{"formula": "HfTiO4 (1 0 0) surface", "sg": "I-4m2", "case": "5.9 Å slab", "xc": "PET-OMat-S (machine-learned potential)", "surface energy [J/m2]": 0.76}
{"formula": "Pt3Hg (1 1 1) surface", "sg": "Pm-3m", "case": "6.9 Å slab", "xc": "optB88-vdW", "surface energy [J/m2]": 1.57}
{"formula": "Sr2TiSnO6 (1 0 0) surface", "sg": "I4/m", "case": "8.5 Å slab", "xc": "MACE-MPA-0 (machine-learned potential)", "surface energy [J/m2]": 1.01}
{"formula": "PdNiGeSi", "sg": "Pmn21", "case": "(010) surface, 17.2 Å film", "xc": "SevenNet-l3i5 (machine-learned potential)", "surface energy [J/m2]": 0.98}
{"formula": "CsCl-type FeRh (1 1 0) surface", "case": "6.3 Å slab", "xc": "SevenNet-0 (machine-learned potential)", "surface energy [J/m2]": 1.63}
{"formula": "Ta2NbN3 (10-10) surface", "sg": "P-62m", "case": "4.5 Å slab", "xc": "GGA-PBE", "remark": "doubtful: it includes the strain energy of another functional's geometry", "surface energy [J/m2]": 3.39}
{"formula": "rock-salt HfC", "sg": "Fm-3m", "case": "(001) surface, 4.6 Å film", "lab value": "HfC (phase not stated): mean surface energy = 1.825 J/m² (1773 K, multiphase equilibrium)", "xc": "GGA-PBE", "surface energy [J/m2]": 1.84}
{"formula": "Cs3CoF6", "sg": "Fm-3m", "case": "(110) surface, 6.8 Å film", "xc": "r²SCAN", "remark": "not the ground state; doubtful: it includes the strain energy of another functional's geometry", "surface energy [J/m2]": 0.09}
{"formula": "L11 CoPt (11-20) surface", "case": "6.7 Å slab", "xc": "DFT-LDA", "remark": "doubtful: it includes the strain energy of another functional's geometry", "surface energy [J/m2]": 2.84}
{"formula": "α-MoSi2 (0 0 1) surface", "sg": "I4/mmm", "case": "15.6 Å slab", "xc": "DFT-LDA", "remark": "doubtful: it includes the strain energy of another functional's geometry", "surface energy [J/m2]": 2.77}
{"formula": "ZrTi2NbN4 (11-20) surface", "sg": "R3m", "case": "7.7 Å slab", "xc": "r²SCAN", "remark": "doubtful: it includes the strain energy of another functional's geometry", "surface energy [J/m2]": 2.66}
{"formula": "Ni4InSb", "sg": "P-6m2", "case": "(11-20) surface, 6.4 Å film", "xc": "DFT-LDA", "remark": "doubtful: it includes the strain energy of another functional's geometry", "surface energy [J/m2]": 1.54}